crystal & system & theory & remark & soft-mode share of the c-axis lattice permittivity \\
\hline
TiO2:Y (rutile, 2 Y_Ti + 1 V_O in 12 f.u.) & lowest in energy of the arrangements tried, relaxed to σij = 0, P1 space group, indexed on the ideal rutile cell with a ≤ b & r2SCAN+rVV10 & this method missed its lab check; the rutile cell can't hold a distortion that may lower it; functionals disagree on whether it's polar; the soft mode is very sensitive to the pseudopotentials; the cell is polar, so this may be a frozen ferroelectric's response; undoped rutile TiO2 comes out much too soft & 0.14 \\